Simulation summary

formula & system & functional & remark & result \\
\hline
bare W(110) & band of the C-H stretch of CH bonded to two C and W (mixed with the C-H stretch of CH bonded to two C and two W; the 3rd highest in wavenumber of 3 such; one mode per cell) at the reacting site after the step aniline → NHPh* + H* (aniline dissociates at a bond to H), 1.1 nm² cell & r2SCAN+rVV10 & the product may have lower forms & mean length of the stretching bonds 1.095 Å; Cartesian force constant between the bond's two atoms (along the bond) 29.8 eV/Å²; share of the named motion in the band 55 % \\
Si(100)-(2×1) surface made up of H–Si–Si–OH dimers with all OH groups on one side of the row & band of the antisymmetric Mo-O stretch of O bonded to Mo (one mode per cell) at the reacting site after the step O-H* + O-MoO2Cl* → (O)2MoO2* + HCl (earlier: MoO2Cl2 binds at O-H and loses Cl as HCl), cell area 1.2 nm² & DFT-PBEsol & the product may have lower forms & mean length of the stretching bonds 1.707 Å \\
clean Ru(0001) & band of the symmetric Si-C stretch of CH3 bonded to Ru and Si (one mode per cell) at the reacting site before the step SiMe3* → SiMe2* + Me* (earlier: SiMe3(NMe2) dissociates at its bond to NMe2), cell area 1.0 nm² & r2SCAN+rVV10 & - & mean length of the stretching bonds 1.929 Å; Cartesian force constant between the bond's two atoms (along the bond) 9.0 eV/Å² \\
NH$_2$/H-terminated GaN(10-10) (one NH$_2$ on each surface Ga, one H on each surface N) & band of the antisymmetric C-H stretch of CH3 bonded to Si (6 modes per cell) at the reacting site after the step N-H* + SiMe3(NMe2) → N-SiMe3* + HNMe2, cell area 1.0 nm² & DFT-PBEsol & another conformer than in r2SCAN+rVV10; the product may have lower forms & mean length of the stretching bonds 1.105 Å \\
α-cristobalite SiO$_2$(101) with a single-silanol density of 4.9 nm⁻² & band of the antisymmetric C-H stretch of CH3 bonded to N (mixed with the symmetric C-H stretch of CH3 bonded to C; 2 modes per cell) at the reacting site before the step O-Hf(NEtMe)(OH)2* + H2O → O-Hf(OH)3* + HNEtMe (earlier: Hf(NEtMe)4 binds at O-H and loses NEtMe as HNEtMe, then H2O replaces the grafted group's NEtMe with OH, releasing HNEtMe (twice)), cell area 1.6 nm² & rev-vdW-DF2 & - & mean length of the stretching bonds 1.106 Å \\
hydroxylated monoclinic HfO2(-111), with 2.3 terminal OH and 2.3 bridging OH per nm² & band of the Hf-O stretch of OH bonded to Hf (mixed with the torsion of OH bonded to Hf; one mode per cell) at the reacting site before the step O-H* + InMe3 → O-InMe2* + CH4, 1.3 nm² cell & rev-vdW-DF2 & - & mean length of the stretching bonds 2.050 Å \\
bare Mo(110) & band of the antisymmetric C-H stretch of CH3 bonded to Al (2 modes per cell) at the reacting site after the step AlHMe2 → AlMe2* + H*, 1.1 nm² cell & DFT-PBEsol & the product may have lower forms & mean length of the stretching bonds 1.103 Å \\
β-Si$_3$N$_4$(0001) with 6.0 NH$_2$/nm² and 6.0 NH/nm² & band of the symmetric N-H stretch of weakly hydrogen-bonded NH2 bonded to Si (5 modes per cell) at the reacting site before the step N-MoF5* + N2H4 → N-MoF4(NHNH2)* + HF (earlier: MoF6 binds at N-H and loses F as HF; one surface proton had also moved), cell area 1.5 nm² & rev-vdW-DF2 & - & mean length of the stretching bonds 1.022 Å \\
OH-terminated amorphous InGaZnO$_4$ (6.9 OH nm⁻²) & band of the symmetric Si-O stretch of O bonded to Ga and Si (mixed with the Ga-O stretch of O bonded to Ga and Si; one mode per cell) at the reacting site after the step O-H* + O-Si(SiCl3)Cl2* → (O)2Si(SiCl3)Cl* + HCl (earlier: Si2Cl6 binds at O-H and loses Cl as HCl; SiCl3 = trichlorosilyl), cell area 1.2 nm² & r2SCAN+rVV10 & one small patch, and a learned potential made the glass; the product may have lower forms & mean length of the stretching bonds 1.607 Å; Cartesian force constant between the bond's two atoms (along the bond) 30.0 eV/Å²; share of the named motion in the band 75 % \\
Al$_2$O$_3$(0001) (α phase, bare surface) & band of the C-H stretch of CH3 bonded to N (the lower in wavenumber of 2 such; 4 modes per cell) at the reacting site after the step SiMe2(NMe2)2 → SiMe2(NMe2)* + NMe2*, cell area 1.4 nm² & rev-vdW-DF2 & other bonds also changed, which the equation doesn't show; the product may have lower forms & mean length of the stretching bonds 1.116 Å \\